With optB88-vdW//rev-vdW-DF2, we obtain for the CHCCCHCO/Rh(100) adsorption system (remark: the same calculation in rev-vdW-DF2 missed its lab check) a ΔEf (vs. CH4(g), H2O(g), H2(g)) of 5.40 eV. Calculations on HCO adsorbed on Ru(0001) with an F precoverage of 11.8 nm⁻² (1.02 nm² cell) with RPBE//rev-vdW-DF2 (remark: the same calculation in rev-vdW-DF2 missed its lab check on clean surfaces) yield a ΔEf (vs. CH4(g), H2O(g), H2(g)) of 3.06 eV. Calculations on SiHI2 on N(CH3)2-covered, Si-terminated TaSi2(10-12) (N(CH3)2 coverage 3.9 nm⁻²) (1.53 nm² cell) with r2SCAN+rVV10//rev-vdW-DF2 (remark: the same calculation in rev-vdW-DF2 missed its lab check on clean surfaces; the layer rearranges into a higher form than its reference, and a lower one may exist) yield a ΔEf (vs. HI(g), SiH4(g), H2(g)) of -1.50 eV. Calculations on interstitial H near the interface of HfO2/SiO2 on Si(110) (1.2 Å into the Si from interface 1, the upper (110) face of Si against SiO2, bonded to 1 O at charge +1, bonded to 1 Si at charge -1, Fermi level at the VBM of Si, against H2 molecules) with HISS (remark: one site in one model; its depth differs with its charge; not checked against measurements) yield a formation energy for a defect charge of +1 of -0.03 eV and a formation energy for a defect charge of -1 of 2.16 eV. With optB88-vdW//rev-vdW-DF2, we obtain for the CHCHCCHCC/Ir(100) adsorption system (remark: the same calculation in rev-vdW-DF2 missed its lab check) an E_f (vs. CH4(g), H2(g)) of 5.51 eV. With optB88-vdW//rev-vdW-DF2, we obtain for atomic N on Al-precovered (14.3 nm⁻²) Al/Co-terminated CoAl(110) (0.91 nm² cell) (remark: the same calculation in rev-vdW-DF2 missed its lab check on clean surfaces; the surface itself rearranges) an E_f (vs. NH3(g), H2(g)) of -1.18 eV and an E_ads − E_ads(clean surface), positive if weaker of -1.19 eV. With HISS, we obtain for tin on the gallium site near the interface of a-HfO2 on a-InGa3Zn2O8 (2.6 Å into the amorphous InGa3Zn2O8 from interface 1, at a site bonded to 4 O, Fermi level at the VBM of amorphous InGa3Zn2O8, against grey Sn and α-Ga) (remark: one site in one model; a hybrid's energy for a metal is a doubtful reference; not checked against measurements) a formation energy for a defect charge of +1 of -1.41 eV. With optB88-vdW//rev-vdW-DF2, we obtain for N(CH3)2-precovered Mo(321) (3.6 N(CH3)2 per nm²) with adsorbed NH2 (1.11 nm² cell) (remark: the same calculation in rev-vdW-DF2 missed its lab check on clean surfaces) an E_f (vs. NH3(g), H2(g)) of -1.22 eV and an E_ads − E_ads(clean surface), positive if weaker of 0.53 eV. Calculations on interstitial O in amorphous In-Ga-Zn oxide (In:Ga:Zn = 2:1:1) (at a site where it rests at charge 0 as a peroxide ion, with O bonded to Ga at 2.01 Å, In at 2.18 Å, and O bonded to In at 2.20 Å, In at 2.21 Å, In at 2.60 Å, Fermi level at the conduction band minimum, against ½O2) with DFT-r2SCAN (remark: a learned potential made the glass; not checked against measurements, and a related check on crystals missed; one site in one model; includes a lasting rearrangement of the glass) yield an energy of formation for charge state -2 of -0.60 eV. With optB88-vdW//rev-vdW-DF2, we obtain for Hf(CpH)CpCl adsorbed on Hf/N-terminated HfN(100) (remark: the same calculation in rev-vdW-DF2 missed its lab check) an E_f (vs. Hf(s), CH4(g), HCl(g), H2(g)) of 6.19 eV. Calculations on Al(N(CH3)2)(dmap) adsorbed on Al/Cu-terminated θ-CuAl2(101) (dmap: 1-dimethylamino-2-propoxide) with optB88-vdW//rev-vdW-DF2 (remark: the same calculation in rev-vdW-DF2 missed its lab check) yield a formation energy referenced to solid Al and gas-phase CH4, H2O, NH3 and H2 of 2.44 eV. Calculations on La substituting for Si close to the interface of SiO2 with the polar 4H-SiC surfaces (0.9 Å into the 4H-SiC from interface 2, the C face, (000-1), of 4H-SiC against SiO2, at a site bonded to 4 C, Fermi level at the VBM of 4H-SiC, against double hcp La and Si) with HISS (remark: one site in one model; includes a wider rearrangement of the stack; not converged with the cell's size; a hybrid's energy for a metal is a doubtful reference; not checked against measurements) yield a formation energy for a defect charge of -2 of 11.00 eV.